| formula | space group | system | observed | functional | remark | ionization potential [eV] |
|---|---|---|---|---|---|---|
| (010) ordered Sn₀.₅Ge₀.₂₅Si₀.₂₅ surface | Ama2 | H-terminated 12.1 Å slab | - | HISS | doubtful: this k-mesh is coarse for a metal | 4.77 |
| (010) AlBN₂ surface | Pc | 5.6 Å thin film | - | HSE06 | - | 5.68 |
| (010) AgOF surface | C2/m | 4.8 Å thin film | - | HSE06 | - | 6.36 |
| (010) Hg₃STe₂ surface | Imm2 | 6.7 Å thin film | - | LDA | - | 5.27 |
| (110) Bi₂SeO₆ surface | Ccce | 5.3 Å thin film | - | SCAN+rVV10 | - | 6.68 |
| (11-20) ordered Ga₀.₂₅Al₀.₇₅P₀.₅As₀.₅ surface | P3m1 | 9.8 Å thin film | - | TASK | - | 5.75 |
| iron phosphide FeP₄ | - | (110) thin film, around 9 angstroms thick, outermost phosphorus swapped out for arsenic | - | r2SCAN | - | 5.17 |
| NbOBr2 | - | V substituting for Nb in a sheet, 1 in 8 | - | r2SCAN+SOC | - | 5.92 |
| BiSeBr | P6₃mc | 2D form, thickness of 3 layers | - | HSE12 | doubtful | 7.19 |
| magnesium sulfide MgS₂ | R-3m | (11-20) face, 3.9 Å thin film | - | r2SCAN | - | 5.91 |
| (100) AgIBr₂ surface | C2/m | 11.0 Å thin film | - | sX-LDA | - | 6.54 |
| hafnium tin platinum selenide HfSnPtSe₆ | Cm | 2D form, thickness 1 layer | - | r2SCAN+D3(BJ)-ATM | - | 5.93 |
| PbBrI | Pnma | (001) surface, 10.6 Å film | - | rMS-RPBEl | - | 6.43 |
| MnTa2F12 | - | sheet | - | optB88-vdW | - | 7.28 |
| wurtzite CdTe | P63mc | (10-10) surface, 11.9 Å film | CdTe (phase not stated): ionisation energy 5.78 eV (photothreshold) | r2SCAN | - | 5.54 |
| ordered Hf₀.₅Ti₀.₅SSe | Pm | 2D form, thickness of 3 layers | - | rMS-RPBEl | - | 5.51 |
| (11-20) ordered CsYS₁.₅Te₀.₅ surface | P3m1 | 10.3 Å thin film | - | r2SCAN | - | 3.79 |
| LaPtAs | I41md | (110) surface, 5.9 Å film | - | HSE06 | - | 3.86 |
| strontium copper tantalum sulfide SrCuTaS₄ | P2₁/m | (010) face, 8.3 Å thin film | - | PBEsol | - | 5.67 |
| In₃SeF₇ | P3m1 | 2D form, thickness 1 layer | - | LDA | doubtful | 7.75 |
| barium boride BaB₆ | Pm-3m | (311) face, 3.8 Å thin film | - | HSE12s | - | 3.36 |
| lithium calcium iodide Li₂CaI₄ | C2/m | (110) face, 4.3 Å thin film | - | LAK | - | 6.67 |
| (110) ordered PbS₀.₆Se₀.₄ surface | I4/mmm | 9.0 Å thin film | - | PBEsol | - | 4.41 |
| (110) GaInNAs surface | Pmc2₁ | 9.9 Å thin film | - | HISS+SOC | - | 5.81 |
| (10-11) hexagonal La₂O₃ surface | - | 8.9 Å thin film | - | LDA | - | 2.72 |
| AgBSe₂ | - | 2D form | - | HSE12 | - | 6.35 |
| ordered InSe₀.₅S₀.₅ | Pmn2₁ | 2D form, thickness of 3 layers | - | r2SCAN+D3(BJ)-ATM+SOC | - | 5.96 |
| beryllium zinc telluride BeZnTe₂ | P3m1 | (11-20) face, 4.1 Å thin film | - | r2SCAN+rVV10 | - | 6.05 |
| francium thallium chloride FrTlCl₃ | Fm-3m | (110) face, 11.7 Å thin film | - | r2SCAN | - | 6.24 |
| magnesium zirconium oxide Mg₂ZrO₄ | C2/m | (010) face, 5.0 Å thin film | - | r2SCAN+rVV10 | - | 3.93 |
| BiMnSe₂Br | - | (001) thin film, around 13 Å in thickness | - | r2SCAN | not the ground state | 4.30 |
| In3GaPAs3 | P3m1 | (11-20) surface, 8.4 Å film | - | r2SCAN+D4 | - | 5.41 |